DFT results

Formula; Symmetry; Method; Cell volume per atom [Å³/atom]
Mg6SbAs3; No. 166; SCAN; 24.4
CsCd4P3; No. 166; r²SCAN; 26.3
ScNbO4; No. 15; PBE; 11.3
K3NaSe2; No. 115; PBE; 35.6
SnGe2Te3; Cm; PBE; 30.1
Ni3Sn2Sb2; No. 12; LDA; 17.3
Ge2STe; R3m; PET-OMat-S (machine-learned potential); 24.6
B2 RuSi; -; PBEsol; 12.3